First-principles data

According to DFT-PBEsol, SrMgCuZn (R3m) has a Debye temperature from elastic wave velocities of 233.8 K.

At the DFT-PBEsol level, InMnVCl₆ (#149) shows a Debye temperature from elastic wave velocities of 193.4 K.

According to DFT-PBEsol, ordered ZnSn₀.₅Ge₀.₅O₃ (#146) has a Debye temperature from elastic wave velocities of 410.7 K.

At the BEEF-vdW level, NaAlSe₂ (#166) shows a Debye temperature from elastic wave velocities of 332.6 K.

At the DFT-PBEsol level, GaAl₅P₃Sb₃ (#25) shows a Debye temperature from elastic wave velocities of 353.3 K.

According to DFT-PBEsol, Au₃Sn (#59) has a Debye temperature from elastic wave velocities of 136.5 K.

According to DFT (LDA), magnesium sulfate (#63) (P = 7.5 GPa) has a Debye temperature from elastic wave velocities of 700.5 K.

According to PET-OMat-S (machine-learned potential), ordered InP₀.₂As₀.₄Sb₀.₄ (#44) has a Debye temperature from elastic wave velocities of 218.1 K.

At the DFT-PBEsol level, Y₂CuGa (#225) shows a Debye temperature from elastic wave velocities of 293.4 K.

According to DFT-PBEsol, CrZnAl₂ (#119) has a Debye temperature from elastic wave velocities of 571.6 K.

At the DFT-PBEsol level, LuInW2O8 (P-3m1) shows a Debye temperature from elastic wave velocities of 194.7 K.

According to DFT-PBEsol, In₃Al₃As₄Sb₂ (#8) has a Debye temperature from elastic wave velocities of 262.8 K.

According to PET-OMat-S (machine-learned potential), AlInSSe₂ (#9) has a Debye temperature from elastic wave velocities of 206.6 K.

According to PET-MAD-S 1.6 (machine-learned potential), GaAlBN₃ (#44) has a Debye temperature from elastic wave velocities of 927.3 K.

At the PET-MAD-S 1.6 (machine-learned potential) level, HfAuAl (#187) shows a Debye temperature from elastic wave velocities of 291.5 K.

According to DFT-PBEsol, NbVN₂ (#156) has a Debye temperature from elastic wave velocities of 383.4 K.

At the PBEsol+D3 level, Sr₂AsCl (#166) shows a Debye temperature from elastic wave velocities of 242.1 K.

According to DFT-PBEsol, MgZr₂Au (#99) has a Debye temperature from elastic wave velocities of 260.8 K.

According to DFT-PBEsol, ordered In₀.₈Al₀.₂P₀.₆Sb₀.₄ (#44) has a Debye temperature from elastic wave velocities of 259.4 K.

At the HISS level, Sr₂BaAl (#99) shows a Debye temperature from elastic wave velocities of 177.8 K.

At the MACE-MPA-0 (machine-learned potential) level, Co₂CuAl₃ (#12) shows a Debye temperature from elastic wave velocities of 536.2 K.

According to DFT-PBEsol, calcium indate (#63) has a Debye temperature from elastic wave velocities of 462.4 K.

According to PET-OMAD-S (machine-learned potential), ordered Ta₀.₅Nb₀.₅N (#69) has a Debye temperature from elastic wave velocities of 563.4 K.

At the DFT-PBEsol level, TaAgPtPd (#119) shows a Debye temperature from elastic wave velocities of 283.1 K.